## SnCoFeCr in No. 216
PET-OMat-S (machine-learned potential) results
polycrystalline shear modulus in the Voigt-Reuss-Hill approximation: 56.92 GPa
Young's modulus E in the Hill approximation: 148.6 GPa
elastic tensor component C11: 158.1 GPa
elastic tensor component C12: 111.3 GPa
elastic tensor component C44: 101.6 GPa
polycrystalline Poisson's ratio ν (Hill average): 0.305

## Si3Ge2Sn in P3m1
PET-OMat-S (machine-learned potential) results
polycrystalline shear modulus in the Voigt-Reuss-Hill approximation: 41.09 GPa
Young's modulus E in the Hill approximation: 100.9 GPa
elastic tensor component C11: 119.6 GPa
elastic tensor component C12: 31.95 GPa
elastic tensor component C13: 29.93 GPa
elastic tensor component C33: 135.0 GPa

## CoLaAs in No. 109
SevenNet-l3i5 (machine-learned potential) results
polycrystalline shear modulus in the Voigt-Reuss-Hill approximation: 15.86 GPa
Young's modulus E in the Hill approximation: 44.96 GPa
elastic tensor component C11: 109.7 GPa
elastic tensor component C12: 67.57 GPa
elastic tensor component C13: 88.20 GPa
elastic tensor component C33: 125.2 GPa

## TaSnSbO6 in No. 5
MACE-MPA-0 (machine-learned potential) results
polycrystalline shear modulus in the Voigt-Reuss-Hill approximation: 61.67 GPa
Young's modulus E in the Hill approximation: 152.6 GPa
largest normal-mode wavenumber at the simulation cell's Brillouin-zone center: 819.4 cm^-1
energy of mixing ΔE_mix (reference states: SnSb2O6 and SnTa2O6, both in space group C2/c): -6.335 meV per atom
polycrystalline Poisson's ratio ν (Hill average): 0.237
longitudinal acoustic velocity (polycrystalline average): 5.039 km s⁻¹

## Fe2Nb5Ta in No. 139
PET-OMat-S (machine-learned potential) results
polycrystalline shear modulus in the Voigt-Reuss-Hill approximation: 44.22 GPa
Young's modulus E in the Hill approximation: 123.0 GPa
elastic tensor component C11: 249.3 GPa
elastic tensor component C12: 162.7 GPa
elastic tensor component C13: 150.6 GPa
elastic tensor component C33: 258.1 GPa

## ScY3O in No. 221
PET-OMAD-S (machine-learned potential) results
polycrystalline shear modulus in the Voigt-Reuss-Hill approximation: 34.72 GPa
Young's modulus E in the Hill approximation: 89.01 GPa
elastic tensor component C11: 93.38 GPa
elastic tensor component C12: 55.33 GPa
elastic tensor component C44: 51.89 GPa
polycrystalline Poisson's ratio ν (Hill average): 0.282

## Ta2NbN3 in Cm
PET-OMAD-S (machine-learned potential) results
polycrystalline shear modulus in the Voigt-Reuss-Hill approximation: 198.7 GPa
Young's modulus E in the Hill approximation: 491.1 GPa
polycrystalline Poisson's ratio ν (Hill average): 0.236
longitudinal acoustic velocity (polycrystalline average): 6.673 km s⁻¹
S-wave velocity of the polycrystalline material: 3.923 km s⁻¹
Debye temperature derived from elastic moduli: 588.4 K

## GaPTe2 in No. 166
PET-OMat-S (machine-learned potential) results
polycrystalline shear modulus in the Voigt-Reuss-Hill approximation: 25.96 GPa
Young's modulus E in the Hill approximation: 67.84 GPa
elastic tensor component C11: 98.63 GPa
elastic tensor component C12: 35.37 GPa
elastic tensor component C13: 48.19 GPa
elastic tensor component C33: 68.70 GPa

## AgCu5Pt2La4 in No. 42
PET-OMat-S (machine-learned potential) results
polycrystalline shear modulus in the Voigt-Reuss-Hill approximation: 16.27 GPa
Young's modulus E in the Hill approximation: 45.46 GPa
largest normal-mode wavenumber at the simulation cell's Brillouin-zone center: 200.9 cm^-1
polycrystalline Poisson's ratio ν (Hill average): 0.397
longitudinal acoustic velocity (polycrystalline average): 3.317 km s⁻¹
S-wave velocity of the polycrystalline material: 1.372 km s⁻¹

## ZnIn3AsTe4 in P1
PET-OMAD-S (machine-learned potential) results
polycrystalline shear modulus in the Voigt-Reuss-Hill approximation: 17.70 GPa
Young's modulus E in the Hill approximation: 44.46 GPa
polycrystalline Poisson's ratio ν (Hill average): 0.256
longitudinal acoustic velocity (polycrystalline average): 3.050 km s⁻¹
S-wave velocity of the polycrystalline material: 1.746 km s⁻¹
Debye temperature derived from elastic moduli: 182.6 K

## BiGaBa in No. 156
PET-OMAD-S (machine-learned potential) results
polycrystalline shear modulus in the Voigt-Reuss-Hill approximation: 14.14 GPa
Young's modulus E in the Hill approximation: 36.70 GPa
elastic tensor component C11: 52.15 GPa
elastic tensor component C12: 20.33 GPa
elastic tensor component C13: 24.73 GPa
elastic tensor component C33: 33.56 GPa

## In2Ga5AlP8 in P3m1
PET-MAD-S 1.6 (machine-learned potential) results
polycrystalline shear modulus in the Voigt-Reuss-Hill approximation: 43.54 GPa
Young's modulus E in the Hill approximation: 109.6 GPa
elastic tensor component C11: 137.3 GPa
elastic tensor component C12: 51.00 GPa
elastic tensor component C13: 33.51 GPa
elastic tensor component C33: 171.4 GPa

## CdPb3S4 in No. 47
SevenNet-l3i5 (machine-learned potential) results
polycrystalline shear modulus in the Voigt-Reuss-Hill approximation: 25.01 GPa
Young's modulus E in the Hill approximation: 65.66 GPa
polycrystalline Poisson's ratio ν (Hill average): 0.313
longitudinal acoustic velocity (polycrystalline average): 3.616 km s⁻¹
S-wave velocity of the polycrystalline material: 1.887 km s⁻¹
Debye temperature derived from elastic moduli: 213.6 K

## Cd6MgSe5Te2 in No. 160
MACE-MPA-0 (machine-learned potential) results
polycrystalline shear modulus in the Voigt-Reuss-Hill approximation: 13.01 GPa
Young's modulus E in the Hill approximation: 34.99 GPa
elastic tensor component C11: 59.52 GPa
elastic tensor component C12: 29.32 GPa
elastic tensor component C13: 24.37 GPa
elastic tensor component C33: 63.87 GPa

## Ba2BO3Br in No. 164
HISS+SOC results
polycrystalline shear modulus in the Voigt-Reuss-Hill approximation: 22.65 GPa
Young's modulus E in the Hill approximation: 58.85 GPa
elastic tensor component C11: 107.5 GPa
elastic tensor component C12: 47.75 GPa
elastic tensor component C13: 24.46 GPa
elastic tensor component C33: 59.99 GPa

## AlGa5As4Sb2 in No. 25
DFT (PBEsol) results
polycrystalline shear modulus in the Voigt-Reuss-Hill approximation: 37.40 GPa
Young's modulus E in the Hill approximation: 93.45 GPa
polycrystalline Poisson's ratio ν (Hill average): 0.249
Vickers hardness (empirical model): 5.648 GPa
longitudinal acoustic velocity (polycrystalline average): 4.652 km s⁻¹
S-wave velocity of the polycrystalline material: 2.688 km s⁻¹

## AlCo2Ge in No. 123
SevenNet-0 (machine-learned potential) results
polycrystalline shear modulus in the Voigt-Reuss-Hill approximation: 50.42 GPa
Young's modulus E in the Hill approximation: 139.0 GPa
elastic tensor component C11: 255.0 GPa
elastic tensor component C12: 114.6 GPa
elastic tensor component C13: 185.2 GPa
elastic tensor component C33: 273.9 GPa

## Ga2AlInSb3As in No. 6
PET-OMat-S (machine-learned potential) results
polycrystalline shear modulus in the Voigt-Reuss-Hill approximation: 24.25 GPa
Young's modulus E in the Hill approximation: 61.48 GPa
polycrystalline Poisson's ratio ν (Hill average): 0.267
Vickers hardness (empirical model): 3.662 GPa
longitudinal acoustic velocity (polycrystalline average): 3.919 km s⁻¹
S-wave velocity of the polycrystalline material: 2.208 km s⁻¹

## AgCa2Sb in No. 225
DFT (PBEsol) results
polycrystalline shear modulus in the Voigt-Reuss-Hill approximation: 27.63 GPa
Young's modulus E in the Hill approximation: 68.95 GPa
elastic tensor component C11: 81.09 GPa
elastic tensor component C12: 27.77 GPa
elastic tensor component C44: 28.30 GPa
polycrystalline Poisson's ratio ν (Hill average): 0.248

## Zn2HgCdSe4 in No. 38
PET-OMat-S (machine-learned potential) results
polycrystalline shear modulus in the Voigt-Reuss-Hill approximation: 20.15 GPa
Young's modulus E in the Hill approximation: 53.14 GPa
polycrystalline Poisson's ratio ν (Hill average): 0.319
longitudinal acoustic velocity (polycrystalline average): 3.588 km s⁻¹
S-wave velocity of the polycrystalline material: 1.851 km s⁻¹
Debye temperature derived from elastic moduli: 206.2 K

## TiSi3C4 in No. 8
MACE-MPA-0 (machine-learned potential) results
polycrystalline shear modulus in the Voigt-Reuss-Hill approximation: 87.98 GPa
Young's modulus E in the Hill approximation: 227.7 GPa
polycrystalline Poisson's ratio ν (Hill average): 0.294
longitudinal acoustic velocity (polycrystalline average): 9.538 km s⁻¹
S-wave velocity of the polycrystalline material: 5.151 km s⁻¹
Debye temperature derived from elastic moduli: 763.3 K

## CuMgP in No. 189
PET-OMAD-S (machine-learned potential) results
polycrystalline shear modulus in the Voigt-Reuss-Hill approximation: 57.18 GPa
Young's modulus E in the Hill approximation: 143.7 GPa
elastic tensor component C11: 184.9 GPa
elastic tensor component C12: 57.49 GPa
elastic tensor component C13: 51.65 GPa
elastic tensor component C33: 195.7 GPa

## Ga2AsSb in No. 25
PET-OMAD-S (machine-learned potential) results
polycrystalline shear modulus in the Voigt-Reuss-Hill approximation: 30.68 GPa
Young's modulus E in the Hill approximation: 77.52 GPa
polycrystalline Poisson's ratio ν (Hill average): 0.263
Vickers hardness (empirical model): 4.633 GPa
longitudinal acoustic velocity (polycrystalline average): 4.176 km s⁻¹
S-wave velocity of the polycrystalline material: 2.367 km s⁻¹

## ScInAu2Se3S in No. 1
PET-MAD-S 1.6 (machine-learned potential) results
polycrystalline shear modulus in the Voigt-Reuss-Hill approximation: 15.35 GPa
Young's modulus E in the Hill approximation: 40.32 GPa
polycrystalline Poisson's ratio ν (Hill average): 0.314
longitudinal acoustic velocity (polycrystalline average): 2.852 km s⁻¹
S-wave velocity of the polycrystalline material: 1.486 km s⁻¹
Debye temperature derived from elastic moduli: 170.3 K

## ScKS2 in No. 164
PET-OMAD-S+D3(BJ) (machine-learned potential) results
polycrystalline shear modulus in the Voigt-Reuss-Hill approximation: 34.05 GPa
Young's modulus E in the Hill approximation: 84.75 GPa
elastic tensor component C11: 102.0 GPa
elastic tensor component C12: 32.04 GPa
elastic tensor component C13: 28.18 GPa
elastic tensor component C33: 117.5 GPa

## Bi2Mg4O in No. 139
DFT (PBEsol) results
polycrystalline shear modulus in the Voigt-Reuss-Hill approximation: 25.71 GPa
Young's modulus E in the Hill approximation: 67.10 GPa
elastic tensor component C11: 95.33 GPa
elastic tensor component C12: 27.56 GPa
elastic tensor component C13: 42.99 GPa
elastic tensor component C33: 102.3 GPa

## Pt2CoTi3Ge3 in No. 155
PET-OMat-S (machine-learned potential) results
polycrystalline shear modulus in the Voigt-Reuss-Hill approximation: 69.39 GPa
Young's modulus E in the Hill approximation: 182.2 GPa
largest normal-mode wavenumber at the simulation cell's Brillouin-zone center: 276.9 cm^-1
energy of mixing ΔE_mix (reference states: TiPtGe and TiCoGe, both in space group P-6m2): -12.33 meV per atom
polycrystalline Poisson's ratio ν (Hill average): 0.313
longitudinal acoustic velocity (polycrystalline average): 5.049 km s⁻¹

## IrNaCs2Cl6 in No. 225
MACE-MPA-0+D3(BJ) (machine-learned potential) results
polycrystalline shear modulus in the Voigt-Reuss-Hill approximation: 14.94 GPa
Young's modulus E in the Hill approximation: 37.42 GPa
elastic tensor component C11: 46.08 GPa
elastic tensor component C12: 14.80 GPa
elastic tensor component C44: 14.48 GPa
largest normal-mode wavenumber at the simulation cell's Brillouin-zone center: 314.7 cm^-1

## SrGeSn2O6 in No. 44
MACE-MPA-0 (machine-learned potential) results
polycrystalline shear modulus in the Voigt-Reuss-Hill approximation: 47.98 GPa
Young's modulus E in the Hill approximation: 126.0 GPa
polycrystalline Poisson's ratio ν (Hill average): 0.313
longitudinal acoustic velocity (polycrystalline average): 5.483 km s⁻¹
S-wave velocity of the polycrystalline material: 2.858 km s⁻¹
Debye temperature derived from elastic moduli: 395.4 K

## ScGaCu2Te4 in No. 82
MACE-MPA-0 (machine-learned potential) results
polycrystalline shear modulus in the Voigt-Reuss-Hill approximation: 12.42 GPa
Young's modulus E in the Hill approximation: 34.10 GPa
elastic tensor component C11: 53.70 GPa
elastic tensor component C12: 38.82 GPa
elastic tensor component C13: 39.90 GPa
elastic tensor component C33: 57.13 GPa

## Ba2AgAuSb2 in P-6m2
PET-OMat-S (machine-learned potential) results
polycrystalline shear modulus in the Voigt-Reuss-Hill approximation: 24.01 GPa
Young's modulus E in the Hill approximation: 59.91 GPa
elastic tensor component C11: 92.65 GPa
elastic tensor component C12: 32.53 GPa
elastic tensor component C13: 21.10 GPa
elastic tensor component C33: 46.49 GPa

## H2GaCl5 in No. 1
PET-OMAD-S+D3(BJ) (machine-learned potential) results
polycrystalline shear modulus in the Voigt-Reuss-Hill approximation: 5.96 GPa
Young's modulus E in the Hill approximation: 13.89 GPa
polycrystalline Poisson's ratio ν (Hill average): 0.166